[r2SCAN] Cu2O4ScY (P-3m1), Ni replacing Cu (Ni_{Cu}), substitution level 1/8 (remark: doubtful: it includes the strain energy of another functional's geometry): substitution energy E_sub = 0.81 eV
[PET-OMat-S (machine-learned potential)] Hf2S4Se2Ta (P-3m1), Bi replacing S (Bi_{S}) (site 2 of 2), substitution level 1/16 (remark: doubtful: it includes the strain energy of another functional's geometry): substitution energy E_sub = 3.22 eV
[r2SCAN-L] C3GeSi3Sn (Amm2), B replacing C (B_{C}) (4-fold site), substitution level 1/12 (remark: doubtful: it includes the strain energy of another functional's geometry): substitution energy E_sub = -0.18 eV
[r2SCAN] AsCoSc2 (Amm2), P replacing As (P_{As}), substitution level 1/6: substitution energy E_sub = -0.43 eV
[LDA] delta-Al3Ni2, Sb replacing Al (Sb_{Al}) (6-fold site), substitution level 1/18 (remark: doubtful: it includes the strain energy of another functional's geometry): substitution energy E_sub = 1.28 eV
[r2SCAN] orthorhombic Cu2GeSe3 (Imm2), Ru substituting for Cu, 1 in 10: substitution energy E_sub = 1.75 eV
[r2SCAN] Au3GaLa2Zn4 (P-4m2), In replacing Zn (In_{Zn}) (site 1 of 3), substitution level 1/16: substitution energy E_sub = -0.14 eV
[PBEsol] NiCuAl2 (Fm-3m), Li substituting for Cu, 1 in 8: substitution energy E_sub = 0.07 eV
[r2SCAN] tetragonal STl (I4/mcm), Ge replacing Tl (Ge_{Tl}) (4-fold site), substitution level 1/16: substitution energy E_sub = -0.23 eV
[PET-OMat-S (machine-learned potential)] Cu2MgS4Sb (I-42m), Li replacing Cu (Li_{Cu}), substitution level 1/8: substitution energy E_sub = -1.71 eV
[PET-OMat-S (machine-learned potential)] MnTiVSe4 (P1), Hf substituting for Ti, 1 in 4: substitution energy E_sub = -0.32 eV
[LDA] LuNbO8Si2 (I-4), Sb replacing Si (Sb_{Si}) (site 2 of 2), substitution level 1/8 (remark: doubtful: it includes the strain energy of another functional's geometry): substitution energy E_sub = 6.17 eV
[r2SCAN] A15 Nb3Si (Pm-3n), Li replacing Nb (Li_{Nb}), substitution level 1/24: substitution energy E_sub = 0.91 eV
[MACE-MPA-0 (machine-learned potential)] Si2Te2I (P-1), P substituting for Si (next to 1 Si and 3 Te), 1 in 12 (remark: doubtful: it includes the strain energy of another functional's geometry): substitution energy E_sub = 0.86 eV
[HSE06] CuLaSrTe3 (Cmcm), Mg replacing Cu (Mg_{Cu}), substitution level 1/6 (remark: doubtful: it includes the strain energy of another functional's geometry): substitution energy E_sub = -0.07 eV
[OFR2] Nb2Pd9In (P4/mmm), Cd substituting for Pd (site 4 of 4), 1 in 18 (remark: doubtful: it includes the strain energy of another functional's geometry): substitution energy E_sub = 1.27 eV